| Formula | System | Method | Length of the new C-O bond in the product [Å] | Length of the new H-O bond in the product [Å] |
|---|---|---|---|---|
| hydroxylated alpha-Al$_{2}$O$_{3}$ (0001) surface with 15.3 bridging OH groups per square nanometre | reaction O-AlMeCl* + O3 → O-AlCl(CH2-OOOH)* (oxidant's insertion; following O-H* + AlMe2Cl → O-AlMeCl* + CH4; the grafted Al is bonded to one O and two OH of the surface), 1.37 nm² cell | r2SCAN+rVV10 | 1.48 | 0.99 |